At the MACE-MPA-0 (machine-learned potential) level, SrPbSSe (R3m) (with the lattice vectors of SrCaSSe) shows a Hill shear modulus of 29.64 GPa, an isotropic Young's modulus in the Voigt–Reuss–Hill (VRH) scheme of 77.02 GPa, a C11 of 101.8 GPa, a C12 of 36.31 GPa, a C13 of 52.57 GPa and a C33 of 88.57 GPa.